LiMgGa (P63/mmc)
functional: DFT (r2SCAN)
total solar absorptance of a smooth, flat surface: 21 %
localised surface plasmon Q factor (−ε1/ε2) for 350 nm light: 0.84
reflectance at 350 nm: 61 %
daylight transmittance at a film thickness of 10 nm: 28 %
reflectance contrast between polarisations at 350 nm: 14 points
plasma frequency anisotropy ωp,mid/ωp,max along the principal axes: 0.89

Cs2Ag3I7 (Pm, monoclinic)
functional: r2SCAN+rVV10
D_calc: 5.07 g/cc
energy above the convex hull of competing phases: 36 meV atom⁻¹
cohesive energy Ec: 2.49 eV per atom